Calculated properties

We ran PBEsol on HSE06 geometries on substitutional magnesium on the zirconium site paired with substitutional tantalum on the zirconium site in monoclinic ZrO2 [P21/c, No. 14] (charge 0, spin 1/2, about C1 symmetry, nucleus: Zr with 7 O at 2.03 to 2.27 Å, 2.2 Å from the atom with the most spin) (remark: this charge is never the stable one; the isotropic part lacks core polarization) and found that its axial hyperfine parameter b of ⁹¹Zr (defined by A∥ = a + 2b) is 0.41 MHz. We ran HSE06 on C on O's site next to Ti on Hf's site in HfZrO4 [Pc] (polar orthorhombic phase, Hf and Zr in alternate (001) planes, charge +1, spin 1/2, on the O site with 2 Hf and 1 Zr at a mean 2.11 Å, about C1 symmetry, nucleus: Zr with 6 O at 2.03 to 2.28 Å and 1 C at 2.59 Å, 2.59 Å from the atom with the most spin) (remark: hardly checked against measurements for such a metal; this charge is never the stable one; the isotropic part lacks core polarization) and found that its axial hyperfine parameter b of ⁹¹Zr (defined by A∥ = a + 2b) is -9.60 MHz.